Calculated properties

the RPA on formation and cohesion (on r2SCAN's orbitals) gives ZrRuSe (space group F-43m, no. 216) an atomisation energy per atom within the random phase approximation (RPA) of 5.66 eV per atom.
the RPA on formation and cohesion (on r2SCAN's orbitals) gives MgB2C6 (space group F222, no. 22) an atomisation energy per atom within the random phase approximation (RPA) of 6.19 eV per atom and a formation energy from exact exchange plus RPA correlation (EXX+RPA) of -0.06 eV per atom.
the RPA on formation and cohesion (on r2SCAN's orbitals) gives MnFeCo2 (space group P4/mmm) an atomisation energy per atom within the random phase approximation (RPA) of 3.84 eV per atom.
the RPA on formation and cohesion (on r2SCAN's orbitals) predicts that YSn (space group Cmcm, no. 63) has an atomisation energy per atom within the random phase approximation (RPA) of 4.68 eV per atom.